Calculated properties

Crystal & Symmetry & Case & Method & Remark & Result \\
\hline
3R-MoTe₂ & - & +1.5% biaxial strain in the (0001) plane & r2SCAN+rVV10 & - & elastic strain energy 5.074 meV atom⁻¹; average of the two in-plane principal stresses (tension taken as positive) 2.152 GPa \\
CoRhAs₂ & Pmn2₁, #31 & - & r2SCAN & - & mean separation ⟨d⟩ between cobalt and its 10 closest neighbors 2.632 Å \\
BaRu₂O₆ & P3̄1m, #162 & - & PBEsol & - & compression modulus 97 GPa \\
Fe₂CoGe & P4/mmm, #123 & - & optB88-vdW & - & density of electronic states g(E) within roughly 0.2 eV on either side of the Fermi level 0.963 states/eV per atom; average vF 1.830 10⁵ m/s; electron spin polarization in an energy window around EF -71.34 %; largest single-site spin moment (m_max) 2.290 μB \\
MoRu₂ & P6̄m2, #187 & - & r2SCAN & - & intrinsic resistivity at 300 K 20.0 uOhm cm \\
GaB₂P₃ & P3m1, #156 & -0.8% biaxial strain in the (0001) plane & r2SCANh & - & mean atomic volume 14.0 Å³ per atom \\
CdPbBi₂ & I4̄2d, #122 & - & HSE06 & - & density of electronic states g(E) within roughly 0.4 eV on either side of the Fermi level 0.155 states/eV per atom \\
NaAgGe2H6 & Pm & - & PBEsol & without LO-TO splitting & highest-frequency Γ mode without LO–TO splitting 1851 cm-1 \\
Sc₃Ti₃In₂ & Amm2, #38 & - & HSE06 & - & density of electronic states g(E) within roughly 0.2 eV on either side of the Fermi level 0.331 states/eV per atom; electron spin polarization in an energy window around EF 56.24 %; largest single-site spin moment (m_max) 1.653 μB \\
ordered Hf₀.₂Zr₀.₈ & Immm, #71 & - & HSE06 & - & lowest Γ-point phonon frequency excluding acoustic modes (imaginary reported as negative) 59.56 cm-1 \\
TiS2 & Pbcn & - & DD-RSH-CAM & - & calculated minimum vertical band gap 1.098 eV \\
MgZn₂O₃ & P3m1, #156 & +3% biaxial strain in the (0001) plane & PET-OMat-S+D3(BJ) (machine-learned potential) & - & elastic strain energy 16.03 meV atom⁻¹; average of the two in-plane principal stresses (tension taken as positive) 7.020 GPa \\
Ti2IrCu5 & C222 & - & HSE06 & doubtful: it includes the strain energy of another functional's geometry & formation enthalpy -0.22 eV/atom \\
FrRb₂TaO₄ & I4̄2m, #121 & - & LDA & - & electron band mass 0.43 m_0 \\
Au₃Pd₂In & P6̄m2, #187 & - & optB88-vdW & - & mean atomic volume 18.0 Å³ per atom \\
BaAgBr₃ & C2/m, #12 & - & PBEsol & - & electron band mass 0.31 m_0 \\
AuCuInGaTe4 & I-4 & - & PET-OMAD-S (machine-learned potential) & - & G_VRH 17.89 GPa; Hill-averaged Young's modulus 48.01 GPa; second-order elastic constant C11 65.36 GPa; second-order elastic constant C12 43.83 GPa; second-order elastic constant C13 43.21 GPa; second-order elastic constant C33 63.59 GPa \\
Ti₂AgAl₃ & Cmmm, #65 & - & HISS & - & calculated band gap 0.00 eV \\
Hg3SSe2 & P3m1 & at 2 GPa & PBEsol & without LO-TO splitting & highest-frequency Γ mode without LO–TO splitting 278 cm-1 \\
Sc2HfGaC & P4/mmm & - & HSE06 & - & formation enthalpy -0.74 eV/atom \\
MgY₃O & Pm3̄m, #221 & - & PBEsol & without LO-TO splitting & highest-frequency Γ mode without LO–TO splitting 371 cm-1 \\
TiNbSi3C5 & P3m1 & - & PBEsol & - & formation enthalpy -0.01 eV/atom \\
Zr₂PdIrCu₂In₂ & P4̄m2, #115 & - & PBEsol & - & formation enthalpy -0.47 eV/atom \\
Ag₂CaSnSe₄ & I4̄2m, #121 & - & PBEsol & - & electron band mass 0.10 m_0 \\